Q: What does r2SCAN meta-GGA give for InMgY2N [P4/mmm]?
A: The V_zz(Y) is -13.4 ×10²¹ V/m², the yttrium electric field gradient (EFG) asymmetry parameter is 0.12, the V_zz(Mg) is -2.67 ×10²¹ V/m², the magnesium electric field gradient (EFG) asymmetry parameter is 0.00, the magnitude of C_Q(Mg) is 12.9 MHz and the highest NQR transition frequency for Mg is 3.86 MHz.

Q: What does r2SCAN+U+rVV10 give for FeC2O4·2H2O [C2/c]?
A: The V_zz(Fe) is 17.4 ×10²¹ V/m², the iron electric field gradient (EFG) asymmetry parameter is 0.22, the V_zz(C) is 3.67 ×10²¹ V/m² and the carbon electric field gradient (EFG) asymmetry parameter is 0.27.

Task: estimate the r2SCAN meta-GGA result for MgRh4Ir3 [C2/m].
Answer: V_zz(Mg) 0.53 ×10²¹ V/m², magnesium electric field gradient (EFG) asymmetry parameter 0.01, magnitude of C_Q(Mg) 2.54 MHz and highest NQR transition frequency for Mg 0.761 MHz

Q: What does r2SCAN meta-GGA give for CaPdGa4 [Pmma]?
A: The V_zz(Ca) is -1.39 ×10²¹ V/m², the calcium electric field gradient (EFG) asymmetry parameter is 0.98, the magnitude of C_Q(Ca) is 1.37 MHz, the highest NQR transition frequency for Ca is 0.263 MHz, the V_zz(Pd) is 2.03 ×10²¹ V/m² and the palladium electric field gradient (EFG) asymmetry parameter is 0.76.

Task: estimate the r2SCAN+rVV10 result for InRaP [Pnma].
Answer: V_zz(Ra) 13.1 ×10²¹ V/m², radium electric field gradient (EFG) asymmetry parameter 0.84, V_zz(In) 10.1 ×10²¹ V/m², indium electric field gradient (EFG) asymmetry parameter 0.04, magnitude of C_Q(In) 188 MHz and highest NQR transition frequency for In 31.3 MHz

Q: What does r2SCAN+rVV10 give for Ga2Te2S [Cc]?
A: The V_zz(S) is -14.1 ×10²¹ V/m², the sulfur electric field gradient (EFG) asymmetry parameter is 0.59, the magnitude of C_Q(S) is 23.7 MHz and the highest NQR transition frequency for S is 12.5 MHz.

Q: What does r2SCAN meta-GGA give for SnIr2LaGe [P4/nmm]?
A: The V_zz(Ge) is -4.35 ×10²¹ V/m², the germanium electric field gradient (EFG) asymmetry parameter is 0.00, the magnitude of C_Q(Ge) is 20.6 MHz and the highest NQR transition frequency for Ge is 3.44 MHz.

Q: What does r2SCAN+rVV10 give for K4PoSe [P4/mmm]?
A: The V_zz(K) is -0.49 ×10²¹ V/m², the potassium electric field gradient (EFG) asymmetry parameter is 0.93, the magnitude of C_Q(K) is 0.717 MHz, the highest NQR transition frequency for K is 0.406 MHz, the V_zz(Po) is 8.03 ×10²¹ V/m² and the polonium electric field gradient (EFG) asymmetry parameter is 0.00.

Q: What does r2SCAN+U give for Pd3CuK2F12 [C2/m]?
A: The V_zz(K) is -0.65 ×10²¹ V/m², the potassium electric field gradient (EFG) asymmetry parameter is 0.82, the magnitude of C_Q(K) is 0.953 MHz, the highest NQR transition frequency for K is 0.527 MHz, the V_zz(Cu) is -18.5 ×10²¹ V/m² and the copper electric field gradient (EFG) asymmetry parameter is 0.04.

Task: estimate the r2SCAN meta-GGA result for PdIn [P213].
Answer: V_zz(Pd) 0.56 ×10²¹ V/m², palladium electric field gradient (EFG) asymmetry parameter 0.00, magnitude of C_Q(Pd) 8.97 MHz, highest NQR transition frequency for Pd 2.69 MHz, V_zz(In) -8.60 ×10²¹ V/m² and indium electric field gradient (EFG) asymmetry parameter 0.00

Q: What does r2SCAN+rVV10 give for RbGe3As3 [Pnma]?
A: The V_zz(Rb) is -3.54 ×10²¹ V/m², the rubidium electric field gradient (EFG) asymmetry parameter is 0.97, the magnitude of C_Q(Rb) is 11.4 MHz and the highest NQR transition frequency for Rb is 6.54 MHz.

Task: estimate the r2SCAN meta-GGA result for Fe2BaP2 [I4/mmm].
Answer: V_zz(Ba) -8.45 ×10²¹ V/m², barium electric field gradient (EFG) asymmetry parameter 0.07, magnitude of C_Q(Ba) 48.2 MHz, highest NQR transition frequency for Ba 24.1 MHz, V_zz(Fe) 2.45 ×10²¹ V/m² and iron electric field gradient (EFG) asymmetry parameter 0.79